CH₃CH₂O adsorbate on Ir(111) with a preadsorbed Me-amd density of 2.5 nm⁻² (1.61 nm² cell, Me-amd: N,N'-dimethylacetamidinate) was studied in rev-vdW-DF2, where its d(O_ads–Ir_surf), shortest equals 2.03 angstrom, its maximum C-H bond length within the adsorbate equals 1.13 angstrom, its intramolecular C–C bond length of the adsorbed species equals 1.52 angstrom and its C-O bond length of the adsorbed species equals 1.40 angstrom.